r²SCAN predicts that YMnAsO6 (P312) has an energy above the convex hull of competing phases of 29 meV atom⁻¹. r²SCAN+rVV10 gives TiNb5SnTe (Pmm2) (remark: with spin-orbit coupling) an energy above the convex hull of competing phases of 41 meV atom⁻¹. r²SCAN gives Ta2ReAu3 (P4/nmm) an energy above the convex hull of competing phases of 90 meV atom⁻¹ and an electronic density of states at the Fermi level N(EF) of 0.44 per eV per atom. r²SCAN predicts that Sc2TcCu (Fm-3m) has an energy above the convex hull of competing phases of 26 meV atom⁻¹ and an electronic density of states at the Fermi level N(EF) of 0.48 per eV per atom. r²SCAN predicts that YScTe2Se2 (C2/c) has an energy above the convex hull of competing phases of 69 meV atom⁻¹. r²SCAN+U predicts that Cu2Ta4O11 (C2/c) has an energy above the convex hull of competing phases of 21 meV atom⁻¹. r²SCAN predicts that Ta3W2B12 (P6/mmm) (remark: with spin-orbit coupling) has an energy above the convex hull of competing phases of 52 meV atom⁻¹. r²SCAN predicts that LiZnInAsP (Pmm2) has an energy above the convex hull of competing phases of 64 meV atom⁻¹. r²SCAN gives MgCu2Ge (Cmcm) an energy above the convex hull of competing phases of 29 meV atom⁻¹ and an electronic density of states at the Fermi level N(EF) of 0.28 per eV per atom. r²SCAN+rVV10 gives Li2Ti3Fe2Co2Ge3 (Imm2) an energy above the convex hull of competing phases of 99 meV atom⁻¹. r²SCAN gives Na2AgPS4 (P21) an energy above the convex hull of competing phases of 30 meV atom⁻¹. r²SCAN gives Ti3Mn3GaGe2 (P-62m) an energy above the convex hull of competing phases of -23 meV atom⁻¹.